F on O's site in amorphous InGaZnO4, at an O site originally bonded to In at 2.06 Å, Zn at 2.16 Å, In at 2.21 Å, In at 2.24 Å by HISS (remark: a learned potential made the glass; not checked against measurements; one site in one model) -> Fermi level, counted upwards from the conduction band minimum, at which the ion takes two electrons and parts into a neutral O vacancy and a distant ion (charge +1) -0.09 eV
substitutional F at the O site in a-InGaZnO with In:Ga:Zn = 3:2:1, In–O bond distances of 2.08, 2.13 and 2.27 Å at this oxygen site before the defect is introduced by HSE06 (remark: a learned potential made the glass; not checked against measurements; one site in one model) -> Fermi level, counted upwards from the conduction band minimum, at which the ion takes two electrons and parts into a neutral O vacancy and a distant ion (charge +1) 0.63 eV